{"formula": "Sc2In4TeS7", "sg": "Pm", "xc": "DFT (LDA)", "remark": "doubtful: it includes the strain energy of another functional's geometry", "formation energy referenced to the R-3m phases of ScIn2Te4 and ScIn2S4 [meV atom⁻¹]": 3.032}
{"formula": "CaPt7Bi2P2", "sg": "I4/mmm", "case": "substitutional Co on the Pt site (Co_Pt) (12-fold site), sublattice concentration 1/14", "xc": "DFT (r2SCAN)", "average DOS within approximately ±0.4 eV of the Fermi level [states/eV per atom]": 0.411, "spin polarization near the Fermi level [%]": -18.11, "total spin moment per cell [Bohr magnetons]": 1.643, "maximum atom-resolved spin moment [Bohr magnetons]": 1.871}
{"formula": "BaPbTa15O32", "sg": "R3", "xc": "HSEsol", "average DOS within approximately ±0.4 eV of the Fermi level [states/eV per atom]": 0.111}
{"formula": "MgSn3", "sg": "I4/mmm", "case": "substitutional Bi on the Sn site (Bi_Sn) (site 2 of 2), sublattice concentration 1/24", "xc": "AM05", "average DOS within approximately ±0.4 eV of the Fermi level [states/eV per atom]": 0.500}
{"formula": "WCo3Ni4", "sg": "I4/mmm", "case": "substitutional Fe on the Co site (Fe_Co) (next to 4 Co and 8 Ni), sublattice concentration 1/12", "xc": "MACE-MPA-0 (machine-learned potential)", "energy of substitution [eV]": -0.3}
{"formula": "CrV2MoN4", "sg": "P3m1", "xc": "HISS", "computed electronic band gap [eV]": 0.0}
{"formula": "TiRuRhZn (110)", "sg": "F-43m", "case": "film thickness 4.3 Å", "xc": "DFT (PBEsol)", "workfunction [eV]": 4.6}
{"formula": "ZrTi2V2N5 (110)", "sg": "I4/mmm", "case": "film thickness 4.2 Å", "xc": "DFT (r2SCAN)", "mean distance to the closest neighbouring atom [Å]": 2.045, "vertical distance between the film's topmost and bottommost nuclei [Å]": 2.420, "closest atom–atom distance [Å]": 2.028}
{"formula": "PtZn2Al", "sg": "P6_3/mmc", "case": "substitutional Si on the Al site (Si_Al), sublattice concentration 1/8", "xc": "DFT (PBEsol)", "average DOS within approximately ±0.4 eV of the Fermi level [states/eV per atom]": 0.204}
{"formula": "RbTlBr3", "sg": "R-3", "case": "neutral Tl vacancy (site 1 of 2), 40-atom cell, from the pure elements", "xc": "rSCAN", "remark": "doubtful: it includes the strain energy of another functional's geometry", "formation energy E_f [eV]": 2.2}
{"formula": "BaAgVTe3 (100)", "sg": "P2_1/m", "case": "film thickness 7.8 Å", "xc": "DFT (r2SCAN)", "E_vac − E_VBM [eV]": 4.6}
{"formula": "BaCaN4", "sg": "C2", "case": "neutral antisite Ca on the Ba sublattice (Ca_Ba), 24-atom cell, μi = μi(pure element)", "xc": "r2SCAN+SOC", "remark": "doubtful: it includes the strain energy of another functional's geometry", "formation energy E_f [eV]": 0.3}